First-principles data

Within r²SCAN+rVV10, Pbcn FeAl3Si2(001) on P63/mmc SrCuAs(10-10) is found to have a shortest nearest-neighbour distance across the interface of 2.29 angstrom and an interface dipole of 1.14 eV.
4H-SiC(0001) contacted by α-FeSi2 was studied in r²SCAN, where its interfacial energy equals 1.28 J m-2.
boron phosphide (110) contacted by niobium dihydride was studied in r²SCAN with HSE06 band edges (remark: this method failed its lab check), where its Schottky barrier to the conduction band equals 1.26 eV and its Schottky barrier to the valence band equals 0.69 eV.
Within HSE06 with r²SCAN's spin-orbit shift, phosphorene/platinum dioxide bilayer is found to have a computed band gap of the bottom layer of 3.429 eV and a computed band gap of the top layer of 1.554 eV.